When the dissociation of [Te(OH)3(H2O)2]⁺ into [TeO(OH)2(H2O)2] and H⁺ in aqueous solution is calculated with ωB97M-V/SMD//B3LYP-D4 with 12 explicit outer waters (remark: this method missed its lab check; the method's mean absolute error on like measurements is 1.6 log units), the pK_a at 25 °C is 1.7 and the standard Gibbs free energy of reaction at 25 °C is 9.6 kJ mol⁻¹.